Computed values

GaMe3 adsorbed on β-Si3N4(0001) with 6.0 OH and 6.0 NH per nm², 0.67 intact molecules per nm² | r2SCAN+rVV10 (remark: the surface is metastable, as it has a lower form) | deformation energy of the surface: 0.18 eV | deformation energy of the adsorbate: 0.10 eV | interaction energy of the deformed adsorbate and surface: -1.07 eV | nonlocal dispersion term of the adsorption energy: -0.32 eV
bare W(110) surface, reaction [C4H9N]H* + Hf(NMe2)4 → [C4H9N]Hf(NMe2)3* + HNMe2 (Hf(NMe2)4 = tetrakis(dimethylamido)hafnium) at a full inhibitor layer of butylamine (bound by BuNH2 → C4H10N* + ½ H2; 6.1 per nm²), less one molecule per cell,, at a gas pressure of 10 Pa, in a 1.48 nm² simulation cell | transition-state theory on rev-vdW-DF2//r2SCAN+rVV10 (remark: not checked against measurements; from a constrained structure, not a true saddle; the final products' energy is unknown; with estimated vibrations) | log10 of the net rate per site in s⁻¹, ignoring competing reactions (150 °C): -88.0 | log10 of the net rate per site in s⁻¹, ignoring competing reactions (250 °C): -72.5 | log10 of the net rate per site in s⁻¹, ignoring competing reactions (350 °C): -61.9
gas-phase reaction ZnMe2 + NH3 → ZnMe(NH2) + CH4 | PBE0-D3(BJ) (remark: not checked against measurements) | reaction enthalpy at 298 K: -34.1 kJ/mol | reaction entropy at 298 K and 1 bar: 2 J/(mol K)
a-SiO₂ with an OH site density of 4.1 sites/nm², reaction O-H* + MoCl5 → O-MoCl4* + HCl at a full inhibitor layer of ethanol (bound by EtOH + OH* → C2H5O* + H2O; 3.4 per nm²), 1.45 nm² of surface per supercell | rev-vdW-DF2//r2SCAN+rVV10 (remark: not checked against measurements; one patch of a glass that a learned potential made; other bonds change too; the slab has a lower form) | reaction energy (from the separated reactants to the adsorbed products): 0.79 eV | reaction energy (from the separated reactants to the separated products): 0.17 eV
vacuum-separated ZrO₂ (001) slab containing 4 cation planes and constructed from the tetragonal structure (space group P42/nmc), indexing cell: 3.6 × 3.6 × 5.2 Å, surface substitution: O → 2 F, count on each face: 2 per 26 Å² cell | HSE06 on r2SCAN+rVV10 geometries (remark: not checked against measurements; the film left that phase as it relaxed, and what it became depends on the search) | excess energy per surface area (mean of both faces, relative to the crystal and free HF and H2O at 0 K): -1.325 J/m² | energy relative to the bulk monoclinic (P21/c) phase and free HF and H2O at 0 K: -439.1 meV per cation | energy change from the bare film (per O replaced by 2 F, taking up HF and giving off H2O, negative if favorable): -2.084 eV | magnitude of the difference between its faces' vacuum levels: 0.00 eV
Si(100)-(2×1), with one OH and one H on each dimer, and every OH on the same side of the row, band of the Hf-Cl stretch of Cl bonded to Hf (2 modes per cell) at the reacting site after the step O-H* + HfCl4 → O-HfCl3* + HCl, 1.2 nm² cell | rev-vdW-DF2 (remark: the product may have lower forms) | mean length of the stretching bonds: 2.353 Å
wurtzite AlN with Sc on 16.7% of the cation sites, (0001) film at -3% biaxial strain, one quasi-random Al40Sc8N48 cell | r2SCAN+rVV10 (remark: not checked against measurements) | longitudinal sound speed along c at open circuit: 10.60 km/s
Al(Me-amd)(CH3) adsorbed on Al-terminated RuAl(100), Me-amd: N,N'-dimethylacetamidinate | optB88-vdW//rev-vdW-DF2 (remark: the same calculation in rev-vdW-DF2 missed its lab check) | formation energy (against Al(s), CH4(g), NH3(g) and H2(g)): 2.33 eV